First-principles data

Crystal	Symmetry	Functional	Remark	net magnetization [μ_B/atom]
TaPtB	Cmcm	r²SCAN	-	0.00
AgRuF6	R-3	r²SCAN	-	0.00
Ba2BeAs2	Cmce	r²SCAN	-	0.00
NaTaCl6	R-3	PBE	-	0.00
Sc3Ni2CuAl3	P-6	r²SCAN	-	0.00
KCuGaF6	P4/nmm	r²SCAN+rVV10	-	0.00
Mn5Rh4Te5	I-4	r²SCAN	-	1.52
NdPd2O4	I41/a	PBE	4f moments left out	0.04
NaLaOsN4	P21	r²SCAN	-	0.00
CrReO4	I41md	r²SCAN+U	the magnetic order is undecided	0.17
Y2MnRhO6	P21/c	PBE	-	0.00
NdPS	Pnma	r²SCAN	4f moments left out	0.00
Sr3NiScO6	R-3c	r²SCAN	the magnetic order is undecided	0.09
K2TeO3	P-3	r²SCAN	-	0.00
Ag2Fe2TeSe3	C2	r²SCAN	-	0.00
chalcopyrite CuBSe2	-	PBE	-	0.00
BaFe3Hf4O12	Im-3	r²SCAN+U	-	0.00
CaPbTc2O6	Pmn21	r²SCAN	-	0.00
FrFeSn2O6	P-31m	r²SCAN+U	-	0.00
Sb4Te2Se	R-3m	PBE	-	0.00
K2Ag4Se3	C2/m	HSE06	-	0.00
KNiCrF6	P42/mmc	PBE	-	0.56
Cs2Be2PtSe4	C2/m	r²SCAN	-	0.00
Ti4Ni3Pd	Amm2	r²SCAN	the magnetic order is undecided	0.00